Calculated properties

MACE-MPA-0 (machine-learned potential) gives Zn substituting for Co in Y2CoPtC in P4/mmm (1 in 6) a substitutional energy of 1.15 eV. DFT-PBEsol gives a substitutional cobalt impurity at the tantalum site in Ta2GaC MAX phase (1 out of 16) a substitutional energy of 1.99 eV. WC gives Zn substituting for Mg in MgCuSnS4 in Imma (1 in 4) (remark: doubtful: it includes the strain energy of another functional's geometry) a substitutional energy of 1.53 eV. MACE-MPA-0 (machine-learned potential) gives Te substituting for Br in NaBrF2 in P63/mmc (1 in 8) (remark: doubtful: the cell's symmetry or starting geometry may have kept it from a lower structure) a substitutional energy of 0.05 eV. DFT (r2SCAN) predicts that Hf substituting for V in ScVO4 in Cmcm (1 in 6) (remark: doubtful) has a substitutional energy of 1.07 eV. r²SCAN-L gives a substitutional tantalum impurity at the lead site in galena (lead sulphide) (1 out of 16) (remark: doubtful: it includes the strain energy of another functional's geometry) a substitutional energy of 1.99 eV. hybrid DFT (HSE06) predicts that a substitutional arsenic impurity at the silicon site (site 3 of 3) in Ge5Si3C6 in Cm, monoclinic (1 out of 9) (remark: doubtful: it includes the strain energy of another functional's geometry) has a substitutional energy of 2.32 eV. mBEEF predicts that a substitutional indium impurity at the phosphorus site in Mg2PN3 in Cmc2_1, orthorhombic (1 out of 8) (remark: doubtful: it includes the strain energy of another functional's geometry) has a substitutional energy of 7.83 eV. DFT-PBEsol predicts that Si substituting for Al (site 1 of 3) in InAl5 in P4/mmm (1 in 20) (remark: doubtful) has a substitutional energy of 0.17 eV. DFT-PBEsol predicts that Ge substituting for Ga in chalcopyrite CuGaTe2 in I-42d (1 in 8) has a substitutional energy of 1.17 eV. DFT (r2SCAN) predicts that La substituting for Np in NpH3 in P-3m1 (1 in 12) (remark: doubtful: it includes the strain energy of another functional's geometry) has a substitutional energy of -0.73 eV. DFT-PBEsol gives P substituting for S in La6SbTe3S2 in C2/m (1 in 6) a substitutional energy of 0.96 eV. rVV10 predicts that a substitutional phosphorus impurity at the oxygen site in Sr2CoO2Br2 in I4/mmm, tetragonal (1 out of 10) (remark: doubtful: two programs disagree under rVV10) has a substitutional energy of 4.79 eV. MS0 gives Sn substituting for Sb in RhSbSe in P213 (1 in 16) (remark: doubtful: it includes the strain energy of another functional's geometry) a substitutional energy of 0.79 eV. MS-PBEl predicts that Se substituting for As in InAl3AsSb3 in P1 (1 in 4) (remark: doubtful) has a substitutional energy of 0.54 eV. MACE-MPA-0 (machine-learned potential) gives a substitutional aluminum impurity at the zinc site in Ni4Cu3Zn in I4/mmm, tetragonal (1 out of 4) a substitutional energy of -1.21 eV. r²SCAN+D3(BJ)-ATM+SOC gives a substitutional tin impurity at the antimony site (site 3 of 4) in HgGa4Sb4Te in R3m, rhombohedral (1 out of 16) (remark: doubtful: it includes the strain energy of another functional's geometry) a substitutional energy of 0.71 eV. DFT-PBEsol gives Si substituting for Ga in Ni3Ga2Al in P-3m1 (1 in 12) a substitutional energy of -0.34 eV. hybrid DFT (HSE06) gives a substitutional germanium impurity at the indium site (site 1 of 4) in In8P7As in Pmmm, orthorhombic (1 out of 16) a substitutional energy of 0.55 eV. DFT-PBEsol predicts that a substitutional tin impurity at the aluminum site in Ga3AlN4 in Fmm2, orthorhombic (1 out of 4) has a substitutional energy of 4.64 eV. hybrid DFT (HSE06) predicts that Ge substituting for Ga in Sc2Pt2Ga in Immm (1 in 6) has a substitutional energy of 0.31 eV. MACE-MPA-0 (machine-learned potential) predicts that a substitutional lithium impurity at the magnesium site (site 5 of 5) in Mg15Co in P-6m2, hexagonal (1 out of 45) has a substitutional energy of -0.12 eV. r²SCAN+rVV10 gives a substitutional germanium impurity at the gallium site (site 2 of 6) in Ga6AlSb7 in Cm, monoclinic (1 out of 18) (remark: doubtful) a substitutional energy of 1.18 eV. hybrid DFT (HSE06) gives a substitutional cadmium impurity at the gallium site in Sc3GaCN in P-3m1, trigonal (1 out of 6) a substitutional energy of 0.51 eV.